formula; symmetry; system; functional; remark; result
wurtzite AlN; P63mc; Os on Al's site, net spin 0 μB at charge +1 and 1 μB at charge 0; r2SCAN; "from an extrapolated curve; such barriers missed their lab check, and real ones can be far lower"; classical capture barrier from the configuration-coordinate curves (electron capture at charge +1) 0.85 eV
α-cristobalite SiO2(101) surface with 4.9 single silanol groups/nm²; -; reaction O-H* + B(OiPr)3 → O-B(OiPr)2* + iPrOH (first ligand exchange), simulation box cross-sectional area: 1.63 nm2; r²SCAN+rVV10; -; "H-O distance at the transition state (a bond that the reaction forms) 1.11 Å; B-O distance at the transition state (a bond that the reaction forms) 1.61 Å; O-H distance at the transition state (a bond that the reaction breaks) 1.31 Å; B-O distance at the transition state (a bond that the reaction breaks) 1.55 Å; lower bound on the transition state's imaginary frequency 552 cm-1"
Mo at the Σ3 (112)[1-10] CTB in BCC W; -; substitutional at W site, 2.71 solute atoms/nm²; r2SCAN; -; "shortest Mo-W distance 2.71 Å; Bader charge of the Mo solute 0.13 e; expansion normal to the boundary, relative to the clean one -0.01 Å"
reaction Ir(MeCp)(cod)* → Ir(MeCp)* + cod* on Ir(211) precovered with 7.7 CO per nm²; -; 1.82 nm² cell, cod: 1,5-cyclooctadiene; harmonic transition-state theory on RPBE//rev-vdW-DF2; "a lower path may have been missed; DFT didn't follow the whole path; may be too fast, as any rise to the separated fragments isn't counted; the reactant is unbound in this method, so this means little"; "log10 of the forward rate constant in s⁻¹ (200 °C) -24.6; log10 of the forward rate constant in s⁻¹ (300 °C) -18.2; log10 of the forward rate constant in s⁻¹ (400 °C) -13.6"
monoclinic hafnium oxide; -; Sr_Hf–H_i pair, net charge -1 e; r2SCAN; such values missed their lab check; "initial-state O 1s binding-energy shift from the perfect crystal (one atom 1.2 Å from the defect's centre) 0.90 eV; initial-state O 1s binding-energy shift from the perfect crystal (one atom 2.3 Å from the defect's centre, the lower in value of 2 sorts there) -0.68 eV; initial-state O 1s binding-energy shift from the perfect crystal (one atom 2.3 Å from the defect's centre, the higher in value of 2 sorts there) -0.57 eV; initial-state O 1s binding-energy shift from the perfect crystal (one atom 2.4 Å from the defect's centre) -0.69 eV; initial-state O 1s binding-energy shift from the perfect crystal (one atom 2.8 Å from the defect's centre) -0.77 eV; initial-state O 1s binding-energy shift from the perfect crystal (one atom 3.0 Å from the defect's centre) -0.13 eV"
the reaction Ru(Me-amd)2(CO)2* → Ru(CH3NC(CH3)NCH2)(Me-amd)(CO)2* + H* on Ru(0001) precovered with 13.2 Al per nm²; -; 1.59 nm² cell, Me-amd: N,N'-dimethylacetamidinate; rev-vdW-DF2; "this method missed its lab check on clean surfaces' barriers; the barrier may be too high, as the path starts above the reactants' lowest state; the surface itself rearranges; the layer rearranges into a higher form than its reference, and a lower one may exist; the search may have missed a lower arrangement of the layer; the clean surface was searched harder than the layer; it binds differently on the clean surface"; energy of the transition state less that on the clean surface, both relative to the gas 4.56 eV
0.5 ML O(3-fold hollow)/Mo(110)-(2×1); -; "O atom (in C9H21O3Ti; bonded to C and Ti, and to Mo of the surface) of reacted Ti(OiPr)4 (split into C9H21O3Ti (on Mo and O) and C3H7O (on Mo)), θ = 0.55 nm⁻²"; r²SCAN+rVV10; other products may be lower; "bond length O-C 1.45 Å; bond length O-Ti 1.98 Å; bond length O-Mo (to the surface) 2.16 Å; height above the adsorbate-free surface's top heavy atom 1.1 Å"
β-gallium oxide; C2/m, no. 12; In_Ga–Ga_i pair, net charge +3, at one Ga lattice position having 4 O atoms 1.84 to 1.87 Å away and another having 6 O atoms 1.94 to 2.07 Å away; r2SCAN; -; "Bader charge of Ga (one atom 2.9 Å from the defect's centre) 1.93 e; Bader charge of O (mean over 2 atoms 3.0 Å from the defect's centre) -1.29 e; Bader charge of O (mean over 2 atoms 3.1 Å from the defect's centre) -1.30 e; Bader charge of O (one atom 3.7 Å from the defect's centre) -1.29 e; Bader charge of O (one atom 4.1 Å from the defect's centre) -1.33 e; Bader charge of O (one atom 4.4 Å from the defect's centre) -1.28 e"
Al3Sc; Pm-3m; Br trapped at a vacancy of Sc, Br next to 12 Al; r²SCAN+rVV10 on rescaled r²SCAN geometries; not checked against measurements; "binding energy of interstitial Br to the vacancy (positive if they attract, without zero-point energy) 2.48 eV; binding energy of interstitial Br to the vacancy (positive if they attract, with zero-point energy from r2SCAN) 2.48 eV"
hafnon (hafnium silicate); -; Si_Hf–V_O pair, charge -1, spin 1/2, about C1 symmetry, nucleus: O with 1 Si at 1.61 Å and 1 Hf at 2.16 Å, 2.38 Å from the atom with the most spin; HSE06; -; "principal ¹⁷O hyperfine value (smallest in size) -81.9 MHz; principal ¹⁷O hyperfine value (middle in size) -82.1 MHz; principal ¹⁷O hyperfine value (largest in size) -107 MHz; core-polarization part of the isotropic ¹⁷O hyperfine coupling 5.33 MHz"
hexagonal boron nitride; -; Mg_B–O_N pair, at the measured lattice, charge -1, spin 1/2, about Cs symmetry, nucleus: N with 2 B at 1.38 to 1.39 Å and 1 Mg at 1.92 Å, 3.93 Å from the atom with the most spin, mean of 2 alike; HSE06; -; "principal ¹⁴N hyperfine value (smallest in size) 0.78 MHz; principal ¹⁴N hyperfine value (middle in size) 0.80 MHz; principal ¹⁴N hyperfine value (largest in size) 1.40 MHz; core-polarization part of the isotropic ¹⁴N hyperfine coupling -0.06 MHz"
amorphous InGaZnO_x (In/Ga/Zn molar ratio 2/3/1); -; "In atom (bonded to 5 O; 3.22 Å from the defect) at interstitial H (charge +1; as a hydroxyl; nearest metals Ga at 2.3 Å, Zn at 2.5 Å, In at 2.6 Å, Ga at 3.0 Å and In at 3.2 Å)"; r2SCAN; "such values missed their lab check, which had only other elements; a learned potential made the glass; the sign means little, as η is near 1"; "quadrupole coupling C_Q of ¹¹⁵In -128 MHz; field-gradient asymmetry η 0.91"
non-crystalline Al2O3 carrying 7.2 OH per nm² of surface; -; "C atom (bonded to 3 H and C; one of 4 alike) of intact adsorbed SiH2(NEt2)2, θ = 0.45 nm⁻²"; r²SCAN ΔSCF on r²SCAN+rVV10 geometries; "not checked against measurements; one small patch, and a learned potential made the glass; the surface is metastable, as it has a lower form"; "core-level C 1s binding-energy shift (relative to C bonded to 3 H and C in gaseous SiH2(NEt2)2) -0.05 eV; initial-state part of the C 1s shift (relative to C bonded to 3 H and C in gaseous SiH2(NEt2)2) 0.62 eV; final-state (screening) part of the C 1s shift (relative to C bonded to 3 H and C in gaseous SiH2(NEt2)2) -0.67 eV"
amorphous phase of InGaZnO4 (3 K/ps quench); -; "O atom (bonded to 3 In and 1 Ga; 2.59 Å from the defect) at an O vacancy with one H 3.6 Å away (charge -1; as H on metal; the missing O was bonded to 2 In and 1 Zn; the metals nearest to the vacant site are Zn at 1.4 Å, Ga at 1.5 Å, In at 2.4 Å, Zn at 2.9 Å and Zn at 3.5 Å)"; LAK on r²SCAN geometries; "such values missed their lab check; a learned potential made the glass; metals trap two of the electrons, and in HSE06 such forms are almost never as stable as charge +1"; quadrupole coupling C_Q of ¹⁷O -2.09 MHz
amorphous InGaZnO_x (In/Ga/Zn molar ratio 2/1/3); -; "O atom (bonded to 2 In and 1 Zn; 1.84 Å from the defect) at interstitial H (charge +1; as a hydroxyl; nearest metals Zn at 2.3 Å, Ga at 2.5 Å, Ga at 2.6 Å, In at 2.6 Å and In at 2.9 Å)"; r2SCAN; "such values missed their lab check; a learned potential made the glass; the sign means little, as η is near 1"; "quadrupole coupling C_Q of ¹⁷O -4.04 MHz; field-gradient asymmetry η 0.99"
MoBr4 + Al(CH3)3 → Mo(CH3)Br3 + Al(CH3)2Br (gas-phase ligand exchange); -; -; transition-state theory with Eckart tunneling on r²SCAN-D4//ωB97X-D3(BJ) (ωB97X-V for some structures); "not checked against measurements; in ωB97M-V at 300 °C it's limited by collisions, so only an upper bound; one step's saddle wasn't found in DFT; overstated, as the saddle lies below the reactants"; "log10 of the rate constant in cm³ molecule⁻¹ s⁻¹ (100 °C, high-pressure limit) -9.6; log10 of the rate constant in cm³ molecule⁻¹ s⁻¹ (200 °C, high-pressure limit) -9.6; log10 of the rate constant in cm³ molecule⁻¹ s⁻¹ (300 °C, high-pressure limit) -9.9; log10 of the rate constant in cm³ molecule⁻¹ s⁻¹ (400 °C, high-pressure limit) -10.4"